DFT results

According to r2SCAN+rVV10, Pm$_2$NdCs$_3$S$_6$ (C2/m, No. 12) (remark: 4f levels left out) has a calculated E$_g$ of 2.40 eV.

At the r2SCAN+U level, FeZnRb$_6$O$_5$ (Cm, No. 8) shows a calculated E$_g$ of 1.67 eV.

According to DFT-HSE06, BiCd$_2$KCsSb (P3m1, No. 156) has a calculated E$_g$ of 0.00 eV.

According to r2SCAN+U+rVV10, Ni$_5$Te$_4$O$_{12}$Cl$_2$ (C2/c, No. 15) has a calculated E$_g$ of 3.20 eV.

According to DFT-r2SCAN, BaIn2Si2 (Cmcm) has a calculated E$_g$ of 0.00 eV.

At the GW (G0W0@r2SCAN) level, MgSnP2 (I-42d) shows a calculated E$_g$ of 2.29 eV.

At the DFT-HSE06 level, CoNaF$_6$ (R-3m, No. 166) shows a calculated E$_g$ of 2.73 eV.

According to DFT-HSE06, ordered Cs$_{0.5}$Rb$_{0.5}$InCl$_4$ (I-4, No. 82) has a calculated E$_g$ of 5.19 eV.

According to DFT-HSE06, Pu$_3$PaNa$_4$S$_8$ (R-3m, No. 166) has a calculated E$_g$ of 0.00 eV.

At the DFT-HSE06 level, changoite (Na$_2$Zn(SO$_4$)$_2$·4H$_2$O) shows a calculated E$_g$ of 6.92 eV.

According to DFT-HSE06, CuCr2O5 (C2/c) has a calculated E$_g$ of 1.67 eV.

According to DFT-HSE06, Sr3NiInO6 (C2/c) has a calculated E$_g$ of 2.29 eV.

According to DFT-r2SCAN, RhFe$_3$As$_8$ (P2/m, No. 10) has a calculated E$_g$ of 0.00 eV.

At the DFT-r2SCAN level, Hf$_4$C$_2$BiSb (P-6m2, No. 187) shows a calculated E$_g$ of 0.00 eV.

At the DFT-HSE06 level, MoAg$_2$CsBr$_8$ (P-1, No. 2) shows a calculated E$_g$ of 0.35 eV.

At the DFT-r2SCAN level, Sn$_3$InRh$_4$Ba$_2$ (P-4m2, No. 115) shows a calculated E$_g$ of 0.00 eV.